DFT results

Calculations on an unsupported c-ZrO2(111) film (P-43m, 5 cation layers) (at +3% biaxial strain, bare, held to its symmetry) with r²SCAN+rVV10 (remark: not checked against measurements) yield an energy of the equally strained crystal that it was cut from relative to the bulk monoclinic (P21/c) phase without strain of 137.4 meV per cation. Calculations on a free-standing Hf0.5Zr0.5O2 slab (parent phase: polar orthorhombic Pca21, orientation: (111), cation layers: 5) (polar axis c, Hf and Zr in alternate planes, at +3% biaxial strain, with 1 × (OH⁻ added on the positive face and H⁺ added on the negative face) per 48 Å² cell) with r²SCAN on r²SCAN+rVV10 geometries (remark: not checked against measurements) yield an energy of the equally strained crystal that it was cut from relative to the bulk monoclinic (P21/c) phase without strain of 104.6 meV per cation. With LDA on r²SCAN+rVV10 geometries, we obtain for a slab model of the orthorhombic Pbcn HfO2 (111) surface (free-standing, 5 cation layers) (orientation referred to a 4.9 Å × 5.7 Å × 5.2 Å cell, in-plane strain εxx = εyy = -3%, uncovered faces) (remark: not checked against measurements) an energy of the equally strained crystal that it was cut from relative to the bulk monoclinic (P21/c) phase without strain of 213.4 meV per cation.